LAK on r²SCAN geometries gives an O atom (bonded to 1 In and 2 Ga; 3.81 Å from the defect) at interstitial H (charge -1; as a hydroxyl; nearest metals Ga at 2.3 Å, Ga at 2.8 Å, In at 3.3 Å, In at 3.3 Å and In at 3.6 Å) in amorphous InGaZnO4 (cooled at 270 K/ps) (remark: such values missed their lab check; a learned potential made the glass; metals trap two of the electrons, and in HSE06 such forms are almost never as stable as charge +1) a ¹⁷O quadrupolar coupling constant C_Q of 5.04 MHz.